DFT results

[r2SCAN] monoclinic CsSbF4 (cesium tetrafluoroantimonate) (space group C2, no. 5): elastic Debye temperature = 137.5 K
[r2SCAN] tetragonal Cd5OS4 (space group I-4m2, no. 119): elastic Debye temperature = 212.1 K